Computed values

SiO2 (amorphous, OH coverage 4.1 nm⁻²), reaction O-H* + Si2Cl6 → O-SiCl3* + SiHCl3 (first ligand exchange; SiCl3 = trichlorosilyl), 1.45 nm² cell
functional: r2SCAN+rVV10
remark: one patch of a glass that a learned potential made
Hirshfeld partial charge of the reacting H at the TS: 0.10 e
vacuum-referenced highest occupied level of the reacted slab once any volatile product has desorbed: -8.36 eV
slab LUMO energy relative to vacuum after the reaction step (any gaseous product removed): -2.12 eV
Δμ⊥ per cell after the step vs. the surface before it (positive outward, any gas product removed): -0.15 e Å